Calculated properties

rev-vdW-DF2 predicts that the band of the Ge-H stretch of GeH bonded to three Si (2 modes per cell) at the reacting site before the step H* + H* → H2(g) (at neighbouring atoms of two dimers in one row (Ge-H and Ge-H)) on (2×1)-reconstructed Si(001) with all other surface sites left bare (simulation cell of 2.4 nm²) has an intensity-weighted band centre (harmonic) of 1976 cm-1.